Calculations on GeSiO4 [I41md] with LDA yield a calculated band gap of 2.9 eV.
With PBE0@PBE, we obtain for zinc-blende GaN a calculated band gap of 3.4 eV. Measurements on it find a band gap of 3.23 eV (cubic, 300 K).